| formula | symmetry | method | result |
|---|---|---|---|
| YCu2Si2 | I4/mmm, no. 139 | r²SCAN | superconducting temperature at other mu star (0.10) 0.00 K; superconducting temperature at other mu star (0.16) 0.00 K |
| Hf2ZrN4 | Cmcm | r²SCAN | cohesive energy with spin-orbit coupling 7.11 eV/atom |
| Ca3PbH2 | Cmcm | r²SCAN | rms displacement at 298 K (Ca, a) 0.125 Å; rms displacement at 298 K (Ca, b) 0.132 Å; rms displacement at 298 K (Ca, c) 0.107 Å; rms displacement at 298 K (Pb, a) 0.122 Å; rms displacement at 298 K (Pb, b) 0.122 Å; rms displacement at 298 K (Pb, c) 0.091 Å |
| IrSb | P63/mmc, no. 194 | PBEsol with spin–orbit coupling | superconducting gap 0.76 meV; gap spread 47 %; London penetration depth 44 nm; coherence length 110 nm; Sommerfeld coefficient with phonon enhancement 4.6 mJ/(K² mol of formula units); states of both spins at Fermi level 0.50 per eV per atom |